First-principles data

trigonal K6O2S in P-31m, No. 162, at 6 gigapascals / WC / calculated band gap 1.67 eV